Calculated properties

Calculations on a nearest-neighbor Al_Hf–Al_Hf pair in hafnium oxide (Pca21, #29) (charge -1, spin 1/2, about C1 symmetry, nucleus: Hf with 7 O at 2.05 to 2.33 Å, 3.48 Å from the atom with the most spin) with HSE06 hybrid DFT (remark: this charge is never the stable one; the electron may be partly the host's own; the isotropic part lacks core polarization) yield an isotropic ¹⁷⁷Hf hyperfine coupling a of -5.19 MHz and an axial ¹⁷⁷Hf hyperfine coupling b (A∥ = a + 2b) of 0.26 MHz.